Simulation summary

Compound	Space group	Case	Functional	Remark	Result
α-quartz SiO2(0001) slab with a geminal hydroxyl coverage of 9.7 OH/nm²	-	ordered monolayer of the aminosilane C10H16F9NSi (O-H* + R-SiMe2(NMe2) → O-SiMe2R* + HNMe2, R = 1H,1H,2H,2H-perfluorohexyl), molecules packed at 2.44 per nm², 2 to a cell	BEEF-vdW on rev-vdW-DF2 geometries	this kind of calculation missed its lab check; such changes were mostly too negative	work function shift relative to the uncoated surface, from the vacuum potential step in the absence of band bending 0.00 eV
bare GaN(10-10)	-	C atom (bonded to H and 2 C; C-C 1.38 to 1.43 Å) of intact adsorbed Pt(MeCp)Me3, coverage 1.01 per nm²	r2SCAN on r2SCAN+rVV10 geometries	partly dissociated, with a bond stretched by over 18%; at best metastable, as a reacted form is lower	atoms-in-molecules (AIM) charge on C in the ground state -0.03 e; Bader charge of C with the core hole (hole charge included) -1.20 e; adsorbate's uptake of Bader electrons in response to core ionisation (overstates the charge transfer) 0.26
pristine iridium (111) substrate	-	C atom (bonded to H and 2 C) of intact adsorbed Ir(acac)3, adsorbed at a surface density of 0.63 × 10¹⁴ per cm²	PBEsol ΔSCF on r2SCAN+rVV10 geometries	its lab check passed, but had no case like this; a charge-transfer final state, so the main line may lie higher	EB(C 1s) (EF = 0, calibrated to one experimental line) 284.36 eV
reaction Ru(cymene)(chd)* + O* → Ru(cyclo[CH2CHCHCHCHCH])(cymene)* + OH* on Ru(0001) precovered with 7.5 O per nm²	-	1.59 nm² cell, chd: 1,3-cyclohexadiene, cymene: p-cymene	harmonic transition-state theory on rev-vdW-DF2	this method missed its lab check on clean surfaces' barriers; includes a transfer of charge that depends on the cell, and is probably overstated; may be too fast, as any rise to the separated fragments isn't counted	log10 of the forward rate constant in s⁻¹ at 200 °C, per site at unit coverages 8.2; log10 of the forward rate constant in s⁻¹ at 300 °C, per site at unit coverages 8.9; log10 of the forward rate constant in s⁻¹ at 400 °C, per site at unit coverages 9.4
reaction Ni(CO)* → Ni* + CO* on Ni/Si-terminated NiSi(010) (axes b < a < c)	-	-	RPBE//rev-vdW-DF2	this method puts whole depositions too far uphill	energy change of the surface reaction, each species adsorbed on its own 0.49 eV
tetragonal TaTiN2	I4_1/amd	H_{i} diffusion, highest saddle for 3D diffusion, H coordinated by 1 Ti, 1 Ta and 2 N	r²SCAN	the real crystal is probably full of vacancies, unlike this ideal one	ħω of H (softer of two modes perpendicular to the path, fixed host) 137 meV; energy ħω of the higher of the two H modes transverse to the diffusion path (frozen lattice) 318 meV
ordered Hf0.5Zr0.5O2	Pc	substitutional W impurity at the Hf site, polar orthorhombic phase, Hf and Zr in alternate (001) planes, charge +1, spin 1/2, about C1 symmetry, nucleus: O with 1 W at 2.00 Å, 2 Zr at 2.16 to 2.27 Å and 1 Hf at 2.37 Å, 2.0 Å from the atom with the most spin	HSE06	-	oxygen-17 hyperfine interaction tensor eigenvalue closest to zero 4.78 MHz; intermediate-magnitude principal value of the ¹⁷O hyperfine tensor -6.48 MHz; ¹⁷O principal hyperfine coupling constant (largest in magnitude) 7.73 MHz; core-polarisation term of the isotropic ¹⁷O HFCC 0.63 MHz
dangling bond on an N atom bonded to three Ga, near the HfO2–GaN(0001) interface	-	1.2 Å into the GaN from interface 2, the N face, (000-1), of GaN against HfO2, total charge 0, reaction: N• + H2 → N-H + H	LC-ωPBE	one path at one site in one model; the released atom ends up bonded, not free; the products have a lower arrangement; not checked against measurements	energy of the reaction-path end point relative to the neutral dangling bond and H2 at infinite separation -1.33 eV